DFT results

With r²SCAN, we obtain for Ta2NbTiSi4 [Pmm2, No. 25] a density of 8.196 g/cm³, a mean distance to the nearest neighbour of 2.608 Å, a lattice constant a of 3.393 Å, a lattice constant b of 7.752 Å, a lattice constant c of 4.737 Å and a mean distance from the Nb site to its 6 nearest neighbours of 2.655 Å.
With PBE+D3(BJ), we obtain for ordered InSe0.5S0.5 [P-3m1, No. 164] a density of 5.071 g/cm³, a mean distance to the nearest neighbour of 2.598 Å, a lattice constant a of 3.957 Å, a lattice constant c of 16.45 Å and a mean distance from the In site to its 4 nearest neighbours of 2.647 Å.
Calculations on GaAl5P3As3 [P3m1, No. 156] ((0001)-plane biaxial strain: +2%, cell clamped out of plane) with PBEsol (remark: without LO-TO splitting) yield a highest zone-center phonon of 440 cm⁻¹.
Calculations on WV2ReS8 [P-6m2, No. 187] (in the WMo2ReS8 lattice) with PBE+D3(BJ) (remark: doubtful) yield a density of states within about 0.4 eV of the Fermi level of 0.481 states/eV per atom and a largest spin moment on one atom of 0.603 μB.
Calculations on Sr2TiCrO6 [P4/mmm, No. 123] with SevenNet-0 (machine-learned potential) yield an elastic constant C44 of 79.16 GPa.
With SevenNet-l3i5 (machine-learned potential), we obtain for Ca2CuFeO4 [P4/mmm, No. 123] ((001) biaxial strain, ε = +2.4%) a volume of 13 Å³ per atom.
Calculations on CoAg3 [Pmm2, No. 25] with PBEsol yield a lattice constant a of 2.729 Å, a lattice constant b of 4.582 Å, a lattice constant c of 4.869 Å, a density of 10.43 g/cm³, a mean distance to the nearest neighbour of 2.729 Å and a shortest distance from Co to its first shell of neighbours of 2.729 Å.
Calculations on ordered CuIn0.5Al0.5S2 [P-3m1, No. 164] with r2SCANh yield a computed smallest direct gap of 2.242 eV.
With MACE-MPA-0 (machine-learned potential), we obtain for AlBiO2Te [I4mm, No. 107] an elastic constant C11 of 108.2 GPa, an elastic constant C12 of 75.17 GPa, an elastic constant C13 of 23.94 GPa, an elastic constant C33 of 40.72 GPa and an elastic constant C44 of -12.51 GPa.
Calculations on K2NiF4-type Sr2ZrO4 (-1.6% strain applied along the [001] axis) with HSE06@PBE yield a computed band gap of 5.0 eV.
Calculations on Pb2AlNbO6 [P4/mmm, No. 123] ((110) biaxial strain, ε = +2.4%) with MACE-MPA-0 (machine-learned potential) yield an energy relative to the unstrained cell of 13.29 meV/atom and a mean in-plane stress, positive in tension of 6.712 GPa.
With PBEsol, we obtain for NaThCuS3 [Cmcm, No. 63] a lowest optical phonon at the zone centre (negative if imaginary) of 43.66 cm⁻¹, a mean electronic relative permittivity of 6.385 and a long-wavelength refractive index (mean over directions) of 2.527.
With r²SCAN, we obtain for ordered Cd0.75Zn0.25S0.75Se0.25 [Pm, No. 6] a lattice constant a of 6.720 Å, a lattice constant b of 4.120 Å, a lattice constant c of 7.143 Å, a density of 4.851 g/cm³, a mean distance to the nearest neighbour of 2.455 Å and a β of the conventional cell of 90.20 °.
With r²SCAN, we obtain for W2MoN3 [Imm2, No. 44] ((001) biaxial strain, ε = +1.2%) a density of states within about 0.4 eV of the Fermi level of 0.536 states/eV per atom, an energy relative to the unstrained cell of 6.728 meV/atom and a mean in-plane stress, positive in tension of 8.887 GPa.
Calculations on Ru2GeSi [P4/mmm] with PBEsol yield a resistivity times mean free path, ρλ (along c) of 17.88 10⁻¹⁶ Ω m² and a mean Fermi velocity of 8.484 10⁵ m/s.
With LDA, we obtain for a sheet of Ti2Te3S (on the lattice of Mo2Te3S) (remark: doubtful) a work function of 5.0 eV.
Calculations on TiCrO3 [R3c, No. 161] with LDA (remark: doubtful: it includes the strain energy of another functional's geometry) yield a formation energy of -2.8 eV per atom.
With PBEsol, we obtain for ordered In0.25Ga0.25Al0.5Sb [Pm, No. 6] (-0.5% strain applied along the [001] axis) (remark: doubtful: the gap is so narrow that the bands may be inverted) a hole mass (harmonic mean over directions) of 0.089 m_e.
With PBE+U, we obtain for SrMn4O8 [R-3m, No. 166] a volume of 14 Å³ per atom.
With PBEsol, we obtain for Ta2Ag [Cmmm, No. 65] a computed band gap of 0.0 eV.
With PBE+U, we obtain for Sr4Sc2Ni2O9 [Fmmm, No. 69] a largest spin moment on one atom of 1.600 μB.
With PBEsol, we obtain for WMoSi4 [P2] (-3% biaxial strain in the (001) plane) a mean in-plane stress, positive in tension of -15.91 GPa.
Calculations on SnCl3 [P-31m, No. 162] with vdW-DF-C09 yield a volume of 27 Å³ per atom.
Calculations on TbV3Ga2 [P-62m, No. 189] with PBE yield a formation energy of -0.1 eV per atom.
Calculations on rock salt CsCl with PBEsol yield a lattice constant a of 6.902 Å, a density of 3.401 g/cm³ and a mean distance to the nearest neighbour of 3.451 Å. Measurements on it find a = 7.1 Å (rock-salt, high-temperature phase, above 445 C) and a density of 3.23 g/cm³ (halite type, high-temperature phase).
Calculations on ScBN2 [Cm, No. 8] ((001)-plane biaxial strain: +2%, cell clamped out of plane) with CHGNet 0.3.0 (machine-learned potential) yield an energy relative to the unstrained cell of 8.568 meV/atom and a mean in-plane stress, positive in tension of 6.353 GPa.
With PET-OMAD-S (machine-learned potential), we obtain for TaWMoAs3 [P3m1, No. 156] a formation energy of -0.3 eV per atom.
With PET-OMat-S (machine-learned potential), we obtain for ordered ZnSe0.5Te0.5 [Pmmm, No. 47] a shear modulus (Hill average) of 29.99 GPa, a Young's modulus (Hill average) of 77.93 GPa, a highest zone-centre vibration of the computed cell of 168.0 cm⁻¹, a Poisson's ratio (Hill average) of 0.299, a longitudinal speed of sound in a polycrystal of 4.045 km/s and a transverse speed of sound in a polycrystal of 2.164 km/s.
Calculations on MgPdF4 [Cmmm, No. 65] with PBEsol yield a formation energy of -2.2 eV per atom.
With GW (G₀W₀@PBE), we obtain for TiSi2O6 [C2, No. 5] a computed band gap of 7.2 eV.
Calculations on L12 NbRu3 ((001) biaxial strain, ε = -1.6%) with CHGNet 0.3.0 (machine-learned potential) yield an energy relative to the unstrained cell of 0.699 meV/atom and a mean in-plane stress, positive in tension of -0.965 GPa.
Calculations on CoNi3Si8 [Pmmm, No. 47] with PBE yield a formation energy of -0.4 eV per atom.